Task: estimate the a mean-field microkinetic model on RPBE//rev-vdW-DF2 (worse than guessing on published processes) result for ABC-type thermal Rh ALD on Rh(111) (A: Rh(acac)(CO)₂, B: O₂, C: NH₃) (doses: 10 Pa for 2 s then 100 Pa for 10 s then 100 Pa for 10 s, with 5 s purges, acac: acetylacetonate) (remark: this model missed its lab check; depends on steps whose barriers are unknown; the model has no sink for the precursor's carbon, so any that stays limits growth; self-limited growth, with solid C favoured).
Answer: net Rh growth per cycle (200 °C) 0.69 atoms/nm²